{"formula": "amorphous SiO2 with 4.1 OH groups/nm²", "case": "B atom (in BCl; bonded to Cl, and to 2 O of the surface) of the adsorbed product of the step O-H* + O-BCl2* → (O)2BCl* + HCl (earlier: BCl3 binds at O-H and loses Cl as HCl), coverage 0.69 per nm²", "xc": "PBEsol ΔSCF on r²SCAN+rVV10 geometries", "remark": "not checked against measurements; one small patch, and a learned potential made the glass; the surface is metastable, as it has a lower form; the product may have lower forms", "ΔEB(B 1s) relative to B bound to 3 Cl in BCl3(g) [eV]": -0.91}
{"formula": "c-BN", "case": "O_{N}–C_{N}, charge 0, atom: B with 1 C at 1.52 Å, 2 N at 1.54 Å and 1 O at 1.74 Å, 1.5 Å from the defect", "xc": "r²SCAN ΔSCF", "remark": "such values missed their lab check, which had only other elements", "B 1s core-level shift (CLS) referenced to the ideal bulk crystal [eV]": -0.42, "B 1s initial-state CLS vs. defect-free bulk [eV]": -0.39, "final-state contribution to the B 1s core-level shift relative to the perfect crystal [eV]": -0.03}
{"formula": "β-Si3N4", "sg": "P63/m", "case": "B on Si's site next to C on N's site, charge +2, on the N site with 3 Si at 1.73 Å, atom: B with 3 N at 1.46 to 1.52 Å, part of the defect", "xc": "r²SCAN ΔSCF", "remark": "such values missed their lab check, which had only other elements", "B 1s core-level shift with respect to B_Si in the -1 charge state [eV]": 1.62, "initial-state contribution to the B 1s core-level shift relative to substitutional B on the Si site in charge state -1 [eV]": 1.59, "core-hole screening contribution to the B 1s binding-energy shift with respect to substitutional B_Si with charge -1 [eV]": 0.03}
{"formula": "(111) face of silicon in which each topmost atom carries one CH3", "case": "B atom (in BF2; bonded to 2 F, and to C of the surface) of reacted BF3 (split into CH3BF2 (with CH3 from the slab, with no bond to the surface) and F (on Si)), coverage 0.87 per nm²", "xc": "HSE06 ΔSCF on r²SCAN+rVV10 geometries", "remark": "not checked against measurements; other products may be lower; less sure, as electrons probably drifted into a level that the hole pulls down", "ΔEB(B 1s) relative to B bound to 3 F in BF3(g) [eV]": -4.71}